DFT results

hexagonal gallium mononitride, defect pair of a Mn atom occupying a Ga lattice site and a Sc atom occupying a Ga lattice site, charge +1, spin 3/2, about Cs symmetry, nucleus: Ga with 4 N at 1.93 to 2.01 Å, 3.15 Å from the atom with the most spin, mean of 2 alike
functional: PBEsol on HSE06 geometries
⁶⁹Ga quadrupolar coupling constant C_Q: 20.3 MHz
N↑ − N↓ in the atom's Voronoi cell: 0.009 electrons